DFT results

| Formula | Case | Theory | Remark | Result |
|---|---|---|---|---|
| ScF3(100) at its fivefold site | ligand transfer F* + BCl3 → Cl* + BFCl2, which hands Cl to a top Sc atom (originally bonded to 5 F), 1.62 nm² cell | HSE06-D3(BJ)//r2SCAN+rVV10 | r2SCAN+rVV10 missed its lab check on barriers; a higher saddle may lie on the way; a lower path may exist; the saddle covers only part of the step | Ea,rev (from the adsorbed products) 0.85 eV |
| bare monoclinic WO3(001) | ligand transfer O* + SOCl2 → O-SOCl* + Cl*, which hands Cl to a top W atom (originally bonded to 5 O), 1.08 nm² cell | r2SCAN+rVV10 | not checked against measurements; other bonds change too | reverse activation barrier, Ea,rev 0.61 eV |
| an O vacancy near the interface of HfO2 on Si(001) | 1.1 Å into the amorphous HfO2 from interface 1, the upper (001) face of Si against HfO2, total charge +1, reaction: H in the O vacancy → the vacancy + H on a nearby anion | HISS | one path at one site in one model; the products have a lower arrangement; not checked against measurements | reverse energy barrier 1.32 eV; ΔE = E_final − E_initial 0.40 eV |
| Cl-passivated Si(001)-(2×1) with rebonded SB step edges | reaction SiH2(g) + Cl* → SiH2Cl* (insertion in a surface bond) at a surface Si atom that is rebonded to a step, periodic surface cell, 4.73 nm² | r2SCAN+rVV10 | not checked against measurements; a higher saddle may lie on the way; other bonds change too; the product isn't quite the equation's | barrier for the reverse reaction 0.65 eV |
| ZrO2(-111) (monoclinic phase, bare surface) | etch step *OH + *OH → *O + H2O(g) (H2O forming from OH and a neighbouring OH; once the site has reacted with 2 HBr), 1.33 nm^2 surface supercell | rev-vdW-DF2//r2SCAN+rVV10 | not checked against measurements; a higher saddle may lie on the way; the initial surface may have a lower form; the saddle covers only a later part of the step; the saddle covers only part of the step | Ea,rev (from the adsorbed products) 0.45 eV |
| near-interface Si dangling bond with two C and one N back-bonds at nitrided SiO$_{2}$ on 4H-SiC(11$\bar{2}$0) | 0.6 Å into the 4H-SiC from interface 1, total charge 0, reaction: Si-F + H2O → Si-OH + HF | HSE06 | one path at one site in one model; an end point may not be fully relaxed; more than one step, with one saddle converged; not checked against measurements | reverse energy barrier 0.40 eV |
| near-interfacial Si DB (back bonds to 2 O and 1 Si) in the SiO2/Si0.75Ge0.25(110) structure with Si0.75Ge0.25 constrained in-plane to the Si lattice | 1.4 Å into the amorphous SiO2 from interface 1, total charge 0, reaction: Si• + NH3 → Si-NH2 + H | HSE06 | one path at one site in one model; the released atom ends up bonded, not free; an end point may not be fully relaxed; more than one step, with one saddle converged; the path dips below its end; not checked against measurements | reverse energy barrier 0.67 eV |
| bare GaN(10-10) slab | etch step COF2(g) → COF (on 1 Ga and 1 N) + F (on 1 Ga) (COF2 breaking its C-F bond), supercell cross-section 0.99 nm² | r2SCAN+rVV10 | not checked against measurements; a barrierless path may exist; the path starts from an adduct; the saddle covers only a later part of the step; the saddle covers only part of the step | reverse activation barrier 1.96 eV |
| α-quartz SiO2(0001) with 9.7 geminal silanols per nm² | etch step (*O)2SiF2 + Cl2(g) → (*O)SiClF2 + *OCl (Cl2 breaking the Si-O back bond), 1.44 nm² cell | HSE06-D3(BJ)//r2SCAN+rVV10 | r2SCAN+rVV10 missed its lab check on barriers; a ligand bridges two atoms, which the equation doesn't show; a lower path may exist | reverse activation barrier 0.56 eV |
| an O vacancy near the interface of amorphous Al2O3 on amorphous InGa3Zn2O8 | 0.4 Å into the amorphous Al2O3 from interface 2, total charge +1, reaction: H in the O vacancy → the vacancy + H on a nearby anion | HSE06 | one path at one site in one model; the products have a lower arrangement; not checked against measurements | reverse energy barrier 0.37 eV; ΔE = E_final − E_initial 1.41 eV |
| H/Ge(001)-(2×1), H-covered everywhere but the reaction site | reaction SiH3* + H* → SiH2* + H2(g) (elimination from an adsorbed fragment; the group's H leaves with the other site's H) at the two atoms of one dimer (Ge-SiH3 and Ge-H), periodic surface cell, 2.56 nm² | r2SCAN+rVV10 | not checked against measurements; a spin crossing wasn't calculated; the path's product lies well above the lowest | activation energy of the reverse reaction starting from the adsorbed products 0.11 eV |
| a Ga dangling bond (backed by two As and one O) near the interface of Al2O3 on cation-terminated In0.5Ga0.5As(001) | 0.5 Å into the In0.5Ga0.5As from interface 2, the lower cation-terminated (001) face of In0.5Ga0.5As against Al2O3, total charge 0, reaction: Ga• + HCl → Ga-Cl + H | HISS | one path at one site in one model; the dangling bond's spin starts on another atom; the released atom ends up bonded, not free; the products have a lower arrangement; not checked against measurements | reverse energy barrier 1.40 eV; ΔE = E_final − E_initial -1.23 eV |